{"formula": "CuFe3Pt2", "sg": "Cmmm", "xc": "r2SCAN+rVV10", "current polarization (j_↑ − j_↓)/(j_↑ + j_↓) [%]": 57, "root-mean-square band velocity at EF [10⁵ m/s]": 5.74, "lowest intraband plasma frequency over all polarization directions [eV]": 5.43, "ρλ figure of merit [10⁻¹⁶ Ω m²]": 11.7, "ρλ along the best axis [10⁻¹⁶ Ω m²]": 10.8, "resistivity × electron MFP, worst axis [10⁻¹⁶ Ω m²]": 13.1}
{"formula": "Br4CaGeLa2", "sg": "P-3m1", "xc": "hybrid DFT (HSE06)", "computed minimum vertical gap between the valence and conduction bands [eV]": 0.80}
{"formula": "CuSnY", "sg": "P63mc", "xc": "DFT (PBEsol)", "resistivity ρ at 300 K [micro-ohm cm]": 22}
{"formula": "half-Heusler LiMgSb", "xc": "r2SCAN, averaged at 300 K", "mean hole effective mass mh* [m_0]": 0.41}